Relaxed structures from a DFT study of an O vacancy near the interface of GeO2 on Ge(001)

They can include metastable forms and reference structures, such as a clean host or a free molecule. Learned potentials proposed many of the starting structures, and made any amorphous part.

A periodic cell (Ge124H6O62, charge +2), relaxed in HSE06:
192
Lattice="11.3532 0 0 0 11.3532 0 0.4811 -0.3806 28.5721" pbc="T T T"
O 7.977 2.153 0.007
H 4.384 9.232 0.019
O 5.028 4.825 0.109
O 5.829 0.454 0.569
O 3.21 2.789 0.813
O 8.655 8.257 0.796
H 11.296 5.278 0.891
Ge 2.038 7.376 1.231
Ge 9.855 9.513 1.303
Ge 7.165 1.277 1.378
Ge 2.035 1.589 1.409
Ge 3.869 9.115 1.437
Ge 4.289 3.98 1.538
Ge 10.461 4.308 1.723
Ge 7.609 7.178 1.727
Ge 0.25 8.374 2.636
Ge 2.961 5.611 2.74
Ge 3.089 11.117 2.682
Ge 8.663 11.167 2.669
Ge 0.352 2.621 2.9
Ge 5.907 2.731 2.858
Ge 5.732 8.339 2.852
Ge 8.799 5.515 3.029
Ge 10.105 1.215 4.146
Ge 1.565 9.84 4.148
Ge 4.488 1.201 4.178
Ge 7.238 9.824 4.172
Ge 7.282 4.101 4.321
Ge 1.653 4.173 4.267
Ge 4.429 6.859 4.277
Ge 10.277 7.023 4.252
Ge 3.081 2.679 5.593
Ge 8.75 2.66 5.629
Ge 3.003 8.391 5.58
Ge 8.712 8.41 5.571
Ge 0.158 11.199 5.615
Ge 5.856 5.51 5.715
Ge 0.239 5.554 5.7
Ge 5.88 11.21 5.662
Ge 1.596 1.297 6.993
Ge 7.305 6.993 7.02
Ge 4.432 9.784 7.03
Ge 7.316 1.268 7.065
Ge 4.455 4.066 7.095
Ge 10.137 4.115 7.051
Ge 1.648 6.98 7.083
Ge 10.105 9.797 7.057
Ge 8.703 5.557 8.426
Ge 3.01 11.23 8.411
Ge 0.211 2.703 8.456
Ge 5.893 2.674 8.488
Ge 3.047 5.532 8.489
Ge 0.182 8.375 8.465
Ge 5.874 8.387 8.45
Ge 8.712 11.215 8.497
Ge 1.617 9.81 9.845
Ge 4.419 1.271 9.861
Ge 10.152 1.291 9.889
Ge 1.608 4.116 9.902
Ge 7.3 4.151 9.855
Ge 4.479 6.961 9.888
Ge 10.105 6.954 9.877
Ge 7.266 9.805 9.902
Ge 0.221 -0.149 11.283
Ge 5.801 -0.14 11.291
Ge 3.043 2.698 11.313
Ge 8.736 2.765 11.255
Ge 5.875 5.525 11.301
Ge 11.524 5.542 11.291
Ge 3.048 8.412 11.264
Ge 8.69 8.374 11.303
Ge 7.222 1.381 12.573
Ge 1.615 6.989 12.644
Ge 1.645 1.24 12.722
Ge 4.444 4.137 12.745
Ge 10.13 4.14 12.75
Ge 7.258 6.955 12.725
Ge 10.148 9.794 12.69
Ge 4.405 9.813 12.773
Ge 8.639 -0.048 13.886
Ge 5.876 2.709 14.145
Ge 11.589 2.668 14.09
Ge 2.99 5.59 14.096
Ge 5.804 8.349 14.148
Ge 0.252 8.37 14.122
Ge 8.701 5.59 14.154
Ge 3.012 -0.133 14.267
Ge 7.326 9.851 15.312
Ge 10.064 1.244 15.369
Ge 1.641 4.106 15.495
Ge 4.541 1.248 15.64
Ge 7.275 4.169 15.562
Ge 4.295 7.018 15.626
Ge 10.199 6.952 15.556
Ge 1.565 9.772 15.712
Ge 9.187 8.939 16.557
Ge 10.901 10.768 16.712
Ge 8.949 2.88 16.786
Ge 3.358 3.016 16.897
Ge 11.361 5.25 16.889
Ge 5.655 5.452 16.894
Ge 6.038 11.119 16.905
O 10.122 4.068 17.309
Ge 2.961 8.408 17.261
O 4.517 4.226 17.488
H 6.933 0.621 17.8
H 0.599 5.632 18.225
O 6.387 6.371 18.23
O 8.425 8.81 18.16
O 10.823 0.167 18.331
O 8.413 2.178 18.328
O 2.594 2.44 18.386
Ge 4.694 9.732 18.393
O 2.092 7.43 18.531
O 10.681 7.499 19.338
O 3.944 11.075 19.275
O 6.684 3.884 19.613
O 5.486 8.709 19.609
O 1.113 9.731 19.624
Ge 9.207 8.411 19.66
Ge 8.207 3.031 19.822
Ge 6.368 7.216 19.757
Ge 0.968 8.001 19.751
Ge 11.103 10.793 19.879
Ge 2.625 3.021 20.021
O 9.594 4.009 20.168
O 3.797 4.293 20.26
O 1.086 3.743 20.354
O 7.961 7.504 20.451
O 9.739 9.863 20.485
Ge 5.454 4.431 20.739
Ge 3.963 0.26 20.913
O 11.579 0.689 20.965
O 5.704 6.142 21.002
O 3.002 1.701 21.103
O 8.007 1.954 21.181
Ge 10.958 3.909 21.239
O 5.607 0.616 21.394
O 1.264 7.595 21.427
O 3.405 10.336 21.95
O 10.899 5.441 22.018
Ge 6.531 1.905 22.098
O 5.69 3.445 22.173
O 10.758 2.77 22.538
O 5.577 8.488 22.501
Ge 11.276 1.113 22.62
Ge 11.731 6.779 22.695
O 10.093 0.026 23.25
Ge 4.335 9.546 23.18
O 10.354 7.628 23.442
O 7.613 6.454 23.545
Ge 6.009 7.181 23.593
O 1.332 1.052 23.652
O 6.914 1.559 23.752
H 3.673 3.389 23.752
O 4.581 6.157 23.829
O 1.564 6.333 23.901
O 2.774 3.607 24.02
O 3.174 8.626 24.098
O 4.992 10.806 24.207
Ge 9.144 6.786 24.397
Ge 3.114 6.922 24.474
Ge 6.526 0.121 24.635
O 7.902 10.395 24.6
Ge 1.863 2.316 24.729
Ge 9.506 -0.257 24.863
O 10.01 5.324 24.862
O 5.953 8.184 25.054
O 11.741 2.998 25.388
O 10.407 9.802 25.6
H 9.466 0.994 25.723
O 2.856 1.53 25.94
O 8.655 7.58 25.898
Ge 10.966 4.427 25.984
O 3.038 6.679 26.217
O 6.403 0.668 26.299
Ge 7.036 8.033 26.367
O 1.661 10.281 26.429
O 9.642 3.683 26.949
Ge 11.524 9.506 26.872
Ge 2.655 0.207 27.037
O 0.458 7.8 26.975
O 0.738 5.154 27.107
O 6.342 6.608 27.181
Ge 1.706 6.627 27.355
O 6.83 9.409 27.408
O 4.16 10.812 27.521
Ge 5.905 10.915 27.528
O 10.843 9.994 28.418
O 1.771 0.751 28.456
Ge 9.706 2.94 28.485
Ge 6.721 5.661 28.546

A periodic cell (Ge248H12O125, charge +2), relaxed in HSE06:
385
Lattice="11.3532 11.3532 0 -11.3532 11.3532 0 0.4811 -0.3806 28.5721" pbc="T T T"
H -7.048 9.299 0.036
H 4.358 9.264 0.025
O -3.422 13.549 0.02
O -6.361 16.209 0.123
O 4.963 16.25 0.147
O 5.844 11.826 0.579
O -5.605 11.88 0.555
O -2.782 8.243 0.78
O -8.184 14.171 0.824
O 3.179 14.186 0.831
O -2.691 19.627 0.812
H -0.083 16.662 0.909
H -0.214 5.426 0.983
Ge 1.995 7.401 1.243
Ge -1.587 9.467 1.278
Ge 7.209 12.692 1.321
Ge 2.021 18.762 1.269
Ge 3.838 9.139 1.441
Ge -4.248 12.653 1.378
Ge -9.41 13.002 1.395
Ge 2.033 12.971 1.414
Ge -1.495 20.878 1.37
Ge -1.188 4.371 1.519
Ge -7.501 9.161 1.474
Ge -7.117 15.366 1.55
Ge 4.287 15.389 1.526
Ge -3.904 7.116 1.632
Ge -0.917 15.688 1.738
Ge -3.759 18.566 1.739
Ge 0.188 8.382 2.642
Ge -2.741 11.167 2.647
Ge 0.163 2.75 2.729
Ge 3.078 11.144 2.699
Ge -8.335 11.166 2.678
Ge 8.628 11.208 2.671
Ge 0.229 19.723 2.692
Ge 2.902 5.642 2.751
Ge -5.621 8.355 2.841
Ge 5.92 14.128 2.824
Ge 2.944 16.985 2.762
Ge 5.705 8.376 2.855
Ge 0.321 13.982 2.895
Ge -5.499 14.108 2.865
Ge -2.623 5.6 3.015
Ge -2.585 16.885 3.037
Ge 1.521 9.861 4.128
Ge -1.291 12.571 4.122
Ge 10.086 12.624 4.101
Ge 1.526 4.179 4.189
Ge -9.82 9.871 4.168
Ge -4.178 9.854 4.171
Ge 7.219 9.855 4.168
Ge -6.921 12.578 4.178
Ge 4.508 12.592 4.151
Ge -4.09 4.16 4.309
Ge 4.397 6.883 4.266
Ge -1.147 7.04 4.259
Ge -4.11 15.47 4.32
Ge 1.619 15.543 4.262
Ge 4.403 18.267 4.276
Ge -1.108 18.372 4.283
Ge -8.36 14.072 5.545
Ge -2.637 2.691 5.606
Ge -8.381 8.418 5.595
Ge 2.965 8.414 5.572
Ge -2.68 8.452 5.57
Ge 0.123 11.218 5.609
Ge -2.633 14.023 5.622
Ge 3.067 14.049 5.577
Ge -2.677 19.779 5.577
Ge 0.114 22.602 5.599
Ge 0.192 5.58 5.682
Ge -5.512 11.245 5.663
Ge 5.858 11.235 5.664
Ge -5.535 16.888 5.71
Ge 0.212 16.905 5.721
Ge 5.818 16.891 5.707
Ge -1.249 4.134 7.039
Ge -4.081 7.016 7.011
Ge -6.95 9.811 7.035
Ge 4.402 9.804 7.018
Ge -9.794 12.678 6.983
Ge 1.574 12.668 6.975
Ge -4.083 18.359 7.021
Ge -1.283 21.186 7.041
Ge 1.61 6.993 7.067
Ge -1.29 9.826 7.054
Ge -4.077 12.648 7.064
Ge 7.298 12.651 7.053
Ge -6.961 15.441 7.06
Ge 4.423 15.45 7.085
Ge -1.249 15.472 7.057
Ge 1.615 18.355 7.087
Ge -2.681 5.578 8.419
Ge 2.98 11.245 8.406
Ge -8.378 11.257 8.408
Ge -2.685 16.923 8.43
Ge 0.176 2.724 8.455
Ge 3.011 5.554 8.484
Ge -5.505 8.406 8.452
Ge 0.147 8.396 8.453
Ge 5.841 8.404 8.451
Ge -2.674 11.243 8.503
Ge 8.679 11.238 8.499
Ge -5.51 14.06 8.47
Ge 0.188 14.062 8.459
Ge 5.863 14.051 8.477
Ge 3.014 16.903 8.493
Ge 0.142 19.756 8.458
Ge -4.084 4.17 9.847
Ge -9.771 9.832 9.837
Ge 1.585 9.822 9.836
Ge 4.394 12.643 9.849
Ge -1.23 1.31 9.89
Ge 1.58 4.133 9.899
Ge -6.902 6.979 9.885
Ge -1.275 6.971 9.868
Ge 4.446 6.976 9.885
Ge -4.113 9.823 9.903
Ge 7.238 9.821 9.9
Ge -6.965 12.649 9.854
Ge -1.23 12.661 9.895
Ge -4.1 15.523 9.85
Ge 1.581 15.484 9.902
Ge -1.28 18.328 9.871
Ge 0.191 -0.133 11.29
Ge 3.014 2.714 11.318
Ge -2.65 2.781 11.257
Ge 5.842 5.545 11.31
Ge 0.145 5.561 11.291
Ge -8.338 8.431 11.26
Ge -2.685 8.388 11.305
Ge 3.015 8.427 11.267
Ge 8.659 8.389 11.311
Ge -5.577 11.239 11.288
Ge 0.195 11.212 11.287
Ge 5.775 11.234 11.29
Ge -2.656 14.136 11.255
Ge 3.019 14.06 11.313
Ge 0.141 16.913 11.29
Ge 5.848 16.893 11.303
Ge 1.593 6.997 12.648
Ge -4.153 12.743 12.582
Ge 7.201 12.742 12.579
Ge 1.591 18.355 12.637
Ge 1.621 1.251 12.726
Ge 4.42 4.146 12.749
Ge -1.249 4.157 12.748
Ge -4.116 6.967 12.723
Ge 7.23 6.97 12.734
Ge -1.221 9.795 12.694
Ge 10.127 9.801 12.695
Ge 1.623 12.6 12.72
Ge -1.256 15.51 12.748
Ge 4.426 15.494 12.74
Ge -6.977 9.834 12.762
Ge 4.378 9.829 12.768
Ge -2.728 11.312 13.893
Ge 8.619 11.316 13.899
Ge 0.216 2.686 14.095
Ge 2.967 5.6 14.11
Ge -5.574 8.366 14.137
Ge 0.231 8.371 14.133
Ge 0.213 14.032 14.087
Ge 2.966 16.951 14.087
Ge 0.233 19.729 14.126
Ge -2.68 5.598 14.161
Ge 5.776 8.368 14.158
Ge -5.503 14.068 14.153
Ge 5.856 14.066 14.151
Ge -2.682 16.953 14.165
Ge -8.365 11.232 14.277
Ge 2.989 11.231 14.275
Ge -4.057 9.863 15.31
Ge 7.298 9.867 15.327
Ge -1.298 12.603 15.377
Ge 10.048 12.617 15.377
Ge 1.613 4.122 15.51
Ge 1.614 15.475 15.488
Ge -4.099 4.171 15.566
Ge -1.188 6.965 15.563
Ge 4.269 7.032 15.637
Ge -6.84 12.614 15.649
Ge 4.518 12.61 15.644
Ge -4.105 15.525 15.567
Ge -1.183 18.323 15.557
Ge 4.275 18.38 15.604
Ge 1.543 9.778 15.715
Ge 1.543 21.129 15.716
Ge -2.203 8.949 16.567
Ge 9.167 8.958 16.567
Ge -0.471 10.77 16.727
Ge 10.89 10.793 16.723
Ge -2.422 2.893 16.801
Ge -2.423 14.237 16.784
Ge 3.331 3.032 16.919
Ge -0.02 5.269 16.904
Ge 5.637 5.461 16.903
Ge -5.34 11.127 16.905
Ge 6.013 11.133 16.922
Ge 3.331 14.385 16.894
Ge -0.017 16.615 16.886
Ge 5.632 16.817 16.883
O -1.259 4.09 17.33
Ge 2.929 8.41 17.279
O -1.26 15.436 17.302
Ge 2.942 19.738 17.252
O 4.495 4.241 17.503
O 4.495 15.592 17.486
H -4.447 11.975 17.809
H 6.903 11.991 17.82
H 0.573 5.645 18.242
O -4.994 6.41 18.201
O 6.391 6.365 18.237
O -2.956 8.819 18.174
O 8.432 8.797 18.179
H 0.578 16.963 18.228
O 10.835 11.537 18.349
O -2.92 13.527 18.334
O 8.416 13.545 18.346
O 2.575 2.453 18.41
Ge -6.681 9.721 18.382
Ge 4.678 9.722 18.405
O -0.5 11.482 18.361
O 2.573 13.783 18.376
O 2.104 18.707 18.507
O 2.052 7.448 18.555
O -7.421 11.072 19.261
O 3.914 11.057 19.288
O -0.675 18.789 19.342
O -0.704 7.511 19.353
O 1.119 21.007 19.47
O -5.872 8.73 19.613
O 5.482 8.697 19.613
O -4.66 15.219 19.616
O 6.709 15.28 19.611
Ge -5.014 7.222 19.749
Ge -2.181 8.416 19.675
Ge 0.975 19.293 19.72
Ge -2.126 19.738 19.667
Ge 6.372 7.209 19.767
Ge 0.937 7.976 19.805
O 1.095 9.709 19.785
Ge -3.126 14.388 19.824
Ge 8.216 14.403 19.841
Ge 11.165 10.746 19.858
Ge -0.276 10.782 19.931
Ge 2.604 14.356 20.015
Ge 2.647 2.999 20.059
O -1.735 4.002 20.216
O -1.759 15.391 20.176
O 3.79 15.612 20.231
O 3.811 4.284 20.271
O 1.078 15.108 20.343
O 1.103 3.678 20.449
O -3.419 7.486 20.45
O 7.965 7.502 20.462
O 9.798 9.829 20.48
O -1.664 9.87 20.506
Ge -5.885 15.766 20.749
Ge 5.441 15.791 20.715
Ge -7.336 11.579 20.908
Ge 3.94 11.605 20.924
O 0.432 0.538 20.976
O 5.718 6.124 21.006
O -5.717 6.15 20.957
O 0.156 12.081 20.976
O -8.257 13.04 21.115
O 2.949 13.028 21.096
O -3.294 13.304 21.181
O 7.974 13.305 21.173
Ge -0.391 15.302 21.245
Ge -0.397 3.802 21.316
O -5.677 11.936 21.343
O 1.23 7.443 21.439
O 5.581 11.995 21.376
O 1.277 18.986 21.415
O -7.869 10.273 21.92
O 3.418 10.319 21.966
O -0.433 16.851 21.99
Ge -4.774 13.219 22.087
Ge 6.504 13.278 22.097
O -0.42 5.255 22.235
O -5.627 14.756 22.167
O 5.673 14.82 22.156
O -0.696 2.532 22.46
O 5.62 8.494 22.507
Ge 0.093 0.991 22.622
O -5.696 8.441 22.567
Ge -0.104 12.51 22.639
O -0.574 14.183 22.563
Ge 0.426 18.156 22.706
Ge 0.411 6.66 22.776
Ge -6.957 9.51 23.187
Ge 4.373 9.546 23.191
O 10.41 11.148 23.311
O -1.313 11.459 23.27
O -3.671 17.841 23.546
O -0.929 19.002 23.495
O 1.55 1.091 23.566
Ge 6.083 7.218 23.624
O -0.94 7.504 23.554
H -7.244 14.553 23.551
O -3.689 6.423 23.676
Ge -5.273 7.183 23.729
O 1.309 12.414 23.661
O -4.407 12.889 23.744
O 3.241 3.504 23.837
O 6.873 12.958 23.753
O 4.678 6.182 23.889
O 1.671 6.281 23.923
H 3.713 14.736 23.858
O 4.644 17.508 23.907
O 1.636 17.669 23.865
O 2.79 14.933 24.047
O -8.134 8.615 24.111
O 3.227 8.619 24.115
O -6.325 10.819 24.163
O 5.032 10.82 24.191
Ge -2.15 18.143 24.425
Ge 3.19 6.918 24.516
O 7.969 10.452 24.462
Ge 3.16 18.266 24.508
Ge 2.14 2.394 24.572
Ge -2.158 6.722 24.564
O -3.416 10.385 24.626
Ge -4.794 11.457 24.646
Ge 6.572 11.484 24.616
O 0.761 3.408 24.842
Ge 9.567 11.123 24.84
Ge 1.869 13.65 24.759
O -1.291 16.662 24.841
Ge -1.82 11.091 24.897
O -5.351 8.222 25.147
O 6.06 8.249 25.062
O -1.402 5.263 25.158
O 0.413 14.349 25.441
O -0.815 9.823 25.523
H 9.516 12.474 25.522
O 10.229 9.861 25.841
H -1.862 12.309 25.804
O 2.858 12.818 25.933
O -8.444 12.98 25.948
O -2.652 18.879 25.948
Ge -0.191 4.302 25.964
O -2.645 7.678 25.962
Ge -0.371 15.786 26.011
O 3.048 18.005 26.24
O 3.099 6.709 26.258
O -9.773 10.423 26.312
O -4.942 12.018 26.297
O 6.488 11.99 26.289
Ge 7.094 8.033 26.408
Ge -4.283 8.012 26.487
O 1.731 10.174 26.523
O -1.024 3.021 26.821
O 0.459 7.735 26.936
Ge 0.188 9.446 26.872
O 0.531 19.211 26.86
Ge 0.19 20.913 26.907
Ge -8.698 11.612 26.982
O -1.716 15.049 26.951
O 0.865 5.087 27.128
Ge 2.684 11.512 27.059
O 0.713 16.553 27.14
O -4.95 6.6 27.248
O 6.352 6.613 27.183
Ge 1.734 6.601 27.366
O 6.888 9.405 27.448
O -7.212 10.784 27.41
Ge 1.709 18.019 27.376
O -4.503 9.441 27.47
O 4.221 10.812 27.495
Ge -5.472 10.912 27.523
Ge 5.964 10.919 27.54
O -3.309 4.294 27.69
Ge -2.037 3.214 28.231
Ge -4.428 5.423 28.424
O -0.557 9.931 28.387
O -9.56 12.095 28.421
O 1.795 12.085 28.461
Ge -1.685 14.325 28.499
O -0.313 21.297 28.541
O 8.616 12.98 28.552
Ge -4.654 17.029 28.567
